First-principles data

moly disilicide [I4/mmm], Ga impurity, rich limits set by the pure elements or spontaneous vacancies, ignoring other compounds
functional: optB86b-vdW on r2SCAN geometries
remark: not checked against measurements; may not be converged with the cell's size; this route is in doubt
Mo-rich equilibrium activation enthalpy of interstitial diffusion, with its most stable site as the zero of energy: 5.91 eV
Si-rich equilibrium activation enthalpy of interstitial diffusion, with its most stable site as the zero of energy: 5.22 eV

initially bare NiAl(110), after adsorbing 13.0 N per nm², reaction 1/2 N2(g) → N(surface), 0.92 nm² cell
functional: rev-vdW-DF2//r2SCAN+rVV10
remark: r2SCAN+rVV10 missed its lab check; a rebuilt layer, which a real surface needn't reach; its electronic state is in doubt; r2SCAN+rVV10's magnetism here may be an artefact
average ΔE of reaction over the coverage range from zero to the present coverage: -0.67 eV
average reaction energy from 8.7 per nm² to this coverage: -0.94 eV

alpha-aluminum(III) oxide, C at the Al position next to C at the O position (CAl–CO), charge 0, spin 1/2, about C1 symmetry, nucleus: O with 1 C at 1.37 Å and 3 Al at 2.00 to 2.16 Å, 2.36 Å from the atom with the most spin
functional: HSE06
¹⁷O isotropic hyperfine coupling constant: -14.7 MHz
anisotropic part b of the ¹⁷O hyperfine interaction (A∥ = a<sub>iso</sub> + 2b): -6.25 MHz
¹⁷O nuclear quadrupole coupling e²Qq/h: -8.73 MHz
quadrupolar asymmetry parameter η<sub>Q</sub>: 0.27
net spin within the atom's Voronoi cell: 0.029 electrons
s contribution to the site's PAW-sphere spin magnetisation: 0.002 electrons

baddeleyite-type hafnium(IV) oxide, N at the O position next to Sn at the Hf position (NO–SnHf), charge 0, spin 1/2, on the O site with 3 Hf at a mean 2.08 Å, about C1 symmetry, nucleus: O with 3 Hf at 2.04 to 2.15 Å, 2.75 Å from the atom with the most spin
functional: HSE06
remark: this charge is never the stable one
atomic p spin population ρ<sub>p</sub> (PAW sphere): 0.030 electrons